DFT results

With PBEsol, we obtain for ordered Hf₁.₅Ti₁.₅C₂ (P3m1) an electronic DOS in a window of about ±0.2 eV centered on the Fermi energy of 0.381 states/eV per atom. Calculations on Zr2Ti3N5 (I4/mmm) (+0.75% biaxial strain in the (001) plane) with PBEsol yield an electronic DOS in a window of about ±0.2 eV centered on the Fermi energy of 0.421 states/eV per atom, a strain energy per atom of 2.353 meV atom⁻¹ and a half-trace of the in-plane stress tensor (compression negative) of 4.736 GPa. Calculations on B2 GaCo (uniaxially strained by +0.8% along [111]) with PBE yield an electronic DOS in a window of about ±0.2 eV centered on the Fermi energy of 0.629 states/eV per atom, an avg. Fermi velocity vF of 2.510 10⁵ m/s, a strain energy per atom of 0.546 meV atom⁻¹ and a stress along the uniaxial loading direction (positive for tension) of 2.019 GPa. With LDA, we obtain for GaGe₂InTe₅ (P3m1) an electronic DOS in a window of about ±0.2 eV centered on the Fermi energy of 0.360 states/eV per atom. With PBE, we obtain for GaV₆Ge (Pm3̄) ((001) plane strained biaxially by +2%) an electronic DOS in a window of about ±0.2 eV centered on the Fermi energy of 1.507 states/eV per atom and a maximum local spin moment of 0.000 Bohr magnetons. With r2SCAN, we obtain for ScNa₃As₂ (Cmmm) (at a pressure of 8 GPa) an electronic DOS in a window of about ±0.2 eV centered on the Fermi energy of 0.273 states/eV per atom. Calculations on ZrMo3C2N2 (P-3m1) (+2% biaxial strain in the (11-20) plane) with r2SCAN yield an electronic DOS in a window of about ±0.2 eV centered on the Fermi energy of 0.385 states/eV per atom, a strain energy per atom of 16.15 meV atom⁻¹ and a half-trace of the in-plane stress tensor (compression negative) of 11.59 GPa. With PBE+U, we obtain for Sr2NbSnO6 (P4/mmm) an electronic DOS in a window of about ±0.2 eV centered on the Fermi energy of 0.338 states/eV per atom. With PW91, we obtain for VTiCN (P4/mmm) an electronic DOS in a window of about ±0.2 eV centered on the Fermi energy of 0.518 states/eV per atom and an avg. Fermi velocity vF of 4.976 10⁵ m/s. Calculations on Ta₃CN₂ (Amm2) ((001) plane strained biaxially by -3.6%) with PBEsol yield an electronic DOS in a window of about ±0.2 eV centered on the Fermi energy of 0.210 states/eV per atom, a strain energy per atom of 63.34 meV atom⁻¹ and a half-trace of the in-plane stress tensor (compression negative) of -25.36 GPa. With SCAN, we obtain for MoCr₄CAs₄ (P3m1) an electronic DOS in a window of about ±0.2 eV centered on the Fermi energy of 0.501 states/eV per atom. With r2SCAN, we obtain for Gd₂SeP (R3̄m) ((0001) plane strained biaxially by +0.5%) (remark: doubtful) an electronic DOS in a window of about ±0.2 eV centered on the Fermi energy of 0.361 states/eV per atom. Calculations on GaLi₂ (Cmcm) ((010) plane strained biaxially by +0.5%) with PBEsol yield an electronic DOS in a window of about ±0.2 eV centered on the Fermi energy of 0.243 states/eV per atom, a strain energy per atom of 0.125 meV atom⁻¹ and a half-trace of the in-plane stress tensor (compression negative) of 0.285 GPa. With PBEsol, we obtain for ordered PtGe₀.₅Si₀.₅ (P2₁/m) ((001) plane strained biaxially by +0.5%) an electronic DOS in a window of about ±0.2 eV centered on the Fermi energy of 0.248 states/eV per atom, a strain energy per atom of 0.507 meV atom⁻¹ and a half-trace of the in-plane stress tensor (compression negative) of 1.294 GPa. Calculations on BiSb6 (C2/m) with WC yield an electronic DOS in a window of about ±0.2 eV centered on the Fermi energy of 0.516 states/eV per atom. Calculations on Sn₂FeTi₅ (Amm2) (at a pressure of 15 GPa) with r2SCAN yield an electronic DOS in a window of about ±0.2 eV centered on the Fermi energy of 0.843 states/eV per atom, a DOS spin polarization near EF of 16.25 % and a maximum local spin moment of 2.130 Bohr magnetons. With PBEsol, we obtain for AlVO₃ (R32) (uniaxially strained by +1% along [112̄0]) an electronic DOS in a window of about ±0.2 eV centered on the Fermi energy of 0.493 states/eV per atom, a DOS spin polarization near EF of 99.99 %, a maximum local spin moment of 1.458 Bohr magnetons, a strain energy per atom of 0.786 meV atom⁻¹ and a stress along the uniaxial loading direction (positive for tension) of 2.890 GPa. With PBEsol, we obtain for Zr₃CN (R3c) an electronic DOS in a window of about ±0.2 eV centered on the Fermi energy of 0.777 states/eV per atom. With PBE, we obtain for MnCoAs₂ (Pmn2₁) (at a pressure of 4 GPa) an electronic DOS in a window of about ±0.2 eV centered on the Fermi energy of 0.792 states/eV per atom, a DOS spin polarization near EF of -66.03 % and a maximum local spin moment of 1.304 Bohr magnetons. With PBEsol, we obtain for TiNiAl2 (Pmc21) (+3% biaxial strain in the (100) plane, other dimensions held) an electronic DOS in a window of about ±0.2 eV centered on the Fermi energy of 0.824 states/eV per atom, a strain energy per atom of 19.56 meV atom⁻¹ and a half-trace of the in-plane stress tensor (compression negative) of 7.543 GPa. With PBEsol, we obtain for ZrHf₂Y (Pmm2) (uniaxially strained by +2.4% along [001]) an electronic DOS in a window of about ±0.2 eV centered on the Fermi energy of 0.857 states/eV per atom, an avg. Fermi velocity vF of 2.795 10⁵ m/s, a strain energy per atom of 5.060 meV atom⁻¹ and a stress along the uniaxial loading direction (positive for tension) of 2.723 GPa. Calculations on AuCs₂F₄ (I4/mmm) ((001) plane strained biaxially by -1.2%) with PBEsol yield an electronic DOS in a window of about ±0.2 eV centered on the Fermi energy of 0.382 states/eV per atom, a strain energy per atom of 1.510 meV atom⁻¹ and a half-trace of the in-plane stress tensor (compression negative) of -0.474 GPa. Calculations on HfRhGe (P-62m) (+2.25% biaxial strain in the (0001) plane, other dimensions held) with PBEsol yield an electronic DOS in a window of about ±0.2 eV centered on the Fermi energy of 0.731 states/eV per atom, a strain energy per atom of 19.60 meV atom⁻¹ and a half-trace of the in-plane stress tensor (compression negative) of 8.511 GPa. Calculations on ordered TiSi₀.₅Ge₀.₅ (C2/m) ((001) plane strained biaxially by +2.4%) with PBE yield an electronic DOS in a window of about ±0.2 eV centered on the Fermi energy of 0.558 states/eV per atom and a half-trace of the in-plane stress tensor (compression negative) of 3.219 GPa. With PBEsol, we obtain for ordered PdGe₀.₂₅Si₀.₇₅ (Pm) an electronic DOS in a window of about ±0.2 eV centered on the Fermi energy of 0.295 states/eV per atom. With PBEsol, we obtain for NiGe (P2₁3) an electronic DOS in a window of about ±0.2 eV centered on the Fermi energy of 0.398 states/eV per atom. Calculations on ordered Ta₀.₅Nb₀.₅C (R3̄m) ((0001) plane strained biaxially by +1.5%) with PBE yield an electronic DOS in a window of about ±0.2 eV centered on the Fermi energy of 0.354 states/eV per atom, an avg. Fermi velocity vF of 7.142 10⁵ m/s, a strain energy per atom of 9.346 meV atom⁻¹ and a half-trace of the in-plane stress tensor (compression negative) of 8.593 GPa. Calculations on InBNAs (R3m) with LDA yield an electronic DOS in a window of about ±0.2 eV centered on the Fermi energy of 0.032 states/eV per atom. Calculations on NaO (P4₂/mmc) with r2SCAN yield an electronic DOS in a window of about ±0.2 eV centered on the Fermi energy of 0.583 states/eV per atom and an avg. Fermi velocity vF of 2.361 10⁵ m/s. Calculations on rock salt TiN (+1.5% axial strain along [111] at fixed cross-section) with optB88-vdW yield an electronic DOS in a window of about ±0.2 eV centered on the Fermi energy of 0.442 states/eV per atom and an avg. Fermi velocity vF of 6.742 10⁵ m/s. With MS2, we obtain for VSe (P63/mmc) (on the lattice of VS) an electronic DOS in a window of about ±0.2 eV centered on the Fermi energy of 0.688 states/eV per atom and an avg. Fermi velocity vF of 3.682 10⁵ m/s. With PBEsol, we obtain for SnZn₂Se₂Te (Imm2) an electronic DOS in a window of about ±0.2 eV centered on the Fermi energy of 0.271 states/eV per atom.